{"formula": "C10H8N2S", "sg": "No. 2", "case": "at 4.5 GPa", "xc": "r2SCAN+D3(BJ)", "wavenumber of the lowest-lying optical phonon at the Brillouin zone centre (negative if imaginary) [cm^-1]": 82.88}
{"formula": "BaZnCdGa2", "sg": "No. 44", "xc": "PBEsol", "wavenumber of the lowest-lying optical phonon at the Brillouin zone centre (negative if imaginary) [cm^-1]": 67.85}